With HSE06, we obtain for a Ga vacancy near the interface of Al2O3 on GaN(0001) (4.2 Å inside GaN from its N-polar (000-1) interface with Al2O3 (interface 2), bonded to 4 N) (remark: one site in one model; this method missed its lab check) a vertical trap level above EV of GaN, charge state -2 → -3 of 2.95 eV, a Franck-Condon relaxation energy in charge state -3 after the vertical transition from -2 of 0.75 eV, a vertical trap level above EV of GaN, charge state -3 → -2 of 1.62 eV, a Franck-Condon relaxation energy in charge state -2 after the vertical transition from -3 of 0.57 eV and a ΔQ (-2/-3) of 1.9 amu^½ Å.